We ran B3LYP on K3Cr2P3S12 (P2_1/c) (remark: it relaxed far from the starting structure) and found that its formation enthalpy is -0.90 eV per atom.